Calculated properties

When GeRa2 (space group #62) is calculated with DFT (r2SCAN), the modulus of elasticity in shear is 12 GPa and the elastic modulus is 30 GPa.

When CoGa7Ni2 (space group #139) is calculated with DFT (r2SCAN), the modulus of elasticity in shear is 53 GPa and the elastic modulus is 139 GPa.